Computed values

Formula  Space group  Functional  Result
LaIrAs  P63/mmc  DFT (r2SCAN)  product of resistivity and electron mean free path along the least favourable axis 17.2 ×10⁻¹⁶ Ω m²
Pd2PtZn4  Cmmm  DFT (r2SCAN)  product of resistivity and electron mean free path along the least favourable axis 22.8 ×10⁻¹⁶ Ω m²
barium nickel rhodium germanide BaNiRhGe$_2$  I$\bar{4}$m2, tetragonal  DFT (r2SCAN)  product of resistivity and electron mean free path along the least favourable axis 45.5 ×10⁻¹⁶ Ω m²; current spin polarisation P 14 %
Ba-Mg-Ag compound Ba$_5$MgAg$_2$  I4/mcm, tetragonal  DFT (r2SCAN)  product of resistivity and electron mean free path along the least favourable axis 59.6 ×10⁻¹⁶ Ω m²; current spin polarisation P 34 %
Rh-Ir-Al compound Rh$_5$IrAl$_6$  Cmmm, orthorhombic  DFT (r2SCAN)  product of resistivity and electron mean free path along the least favourable axis 18.8 ×10⁻¹⁶ Ω m²
Mg4In15Sn  P4/mmm  DFT (r2SCAN)  product of resistivity and electron mean free path along the least favourable axis 13.9 ×10⁻¹⁶ Ω m²
Ti-Pd-Sn compound Ti$_2$Pd$_9$Sn  P4/mmm, tetragonal  DFT (r2SCAN)  product of resistivity and electron mean free path along the least favourable axis 92.7 ×10⁻¹⁶ Ω m²
titanium tin selenide Ti$_4$SnSe$_8$  R$\bar{3}$m, rhombohedral  DFT (r2SCAN)  product of resistivity and electron mean free path along the least favourable axis 230 ×10⁻¹⁶ Ω m²; current spin polarisation P 92 %
titanium copper nitride Ti$_4$CuN$_2$  Cmcm, orthorhombic  DFT (r2SCAN)  product of resistivity and electron mean free path along the least favourable axis 22.3 ×10⁻¹⁶ Ω m²
Sr2PdAu3  Pmm2  DFT (r2SCAN)  product of resistivity and electron mean free path along the least favourable axis 32.2 ×10⁻¹⁶ Ω m²
Pd-Pt-Cu compound Pd$_6$Pt$_5$Cu  Cmmm, orthorhombic  DFT (r2SCAN)  product of resistivity and electron mean free path along the least favourable axis 9.07 ×10⁻¹⁶ Ω m²
Ba-Au-In compound BaAu$_4$In$_4$  P4$_2$/nmc, tetragonal  DFT (r2SCAN)  product of resistivity and electron mean free path along the least favourable axis 22.4 ×10⁻¹⁶ Ω m²